Simulation summary

| Compound | Space group | Case | Functional | Remark | Result |
|---|---|---|---|---|---|
| η-N$_2$Ti$_3$ | - | - | mBEEF | - | density of states within about 0.4 eV of the Fermi level 0.445 states/eV per atom |
| Pt4GeSi | P4/mmm | In substituting for Ge, 1 in 4 | DFT (PBEsol) | - | density of states within about 0.4 eV of the Fermi level 0.289 states/eV per atom |
| tetragonal Mo$_4$TaW$_2$ | #107 | point defect Ta$_{\mathrm{W}}$ (q = 0) (8-fold site), 35-atom cell | r2SCAN meta-GGA | - | mean outward shift of the defect site's first shell of neighbours 0.017 Å; largest shift of a host atom 0.019 Å |
| LaScGa6 | P4/mmm | Zn substituting for Ga (next to 8 Ga, 2 La and 2 Sc), 1 in 24 | r²SCAN+rVV10 | - | density of states within about 0.4 eV of the Fermi level 0.424 states/eV per atom |
| Al4Zr2C5 | C2/m | Br substituting for C (next to 6 Zr), 1 in 15 | HISS | - | density of states within about 0.4 eV of the Fermi level 0.111 states/eV per atom |
| tetragonal PdZn$_2$Zr$_2$ | #127 | - | r2SCAN meta-GGA | - | lowest optical phonon at the zone centre (negative if imaginary) 37.55 cm⁻¹ |
| rhombohedral Mg$_2$Se$_4$TeZn$_3$ | #160 | - | SevenNet-l3i5 (machine-learned potential) | - | lowest optical phonon at the zone centre (negative if imaginary) 29.64 cm⁻¹ |
| monoclinic AgCaGa$_4$ | #12 | (110) surface plane, 15.3 Å film | DFT (PBEsol) | - | surface energy 0.78 J/m2 |
| tetragonal BeCN$_2$ | #122 | - | HSE06 hybrid DFT | - | volume 9.5 Å³/atom |
| hexagonal AlNiYb | #189 | (10-10) surface plane, 11.4 Å film | HSEsol | - | work function 2.69 eV |
| BaAu5 | P6/mmm | (10-10) surface, 4.0 Å film | r²SCAN+rVV10 | - | work function 4.74 eV |
| rhombohedral C$_2$O$_6$SrZn | #148 | point defect S$_{\mathrm{O}}$, 4.17% S | HSE06 hybrid DFT | - | calculated widest gap near the Fermi level 5.051 eV; calculated gap between filled and empty levels 5.051 eV |
| rhombohedral I$_{12}$NiSc$_7$ | #148 | point defect V$_{\mathrm{I}}$ (q = 0) (site 1 of 2), 40-atom cell | r2SCAN meta-GGA | - | largest spin moment on one atom 0.703 μB |
| orthorhombic CdPb$_2$S$_3$ | #63 | (001) surface plane, 11.7 Å film | r²SCAN+SOC | doubtful: it includes the strain energy of another functional's geometry | surface energy 0.14 J/m2 |
| tetragonal BiPd$_{14}$Zr | #123 | point defect V$_{\mathrm{Pd}}$ (q = 0) (site 5 of 5), 32-atom cell, from the pure elements | r2SCAN meta-GGA | - | formation energy 1.26 eV |
| trigonal Al$_2$AsBP$_2$ | #156 | (11-20) surface plane, 7.4 Å film | TM | doubtful: it includes the strain energy of another functional's geometry | surface energy 0.90 J/m2 |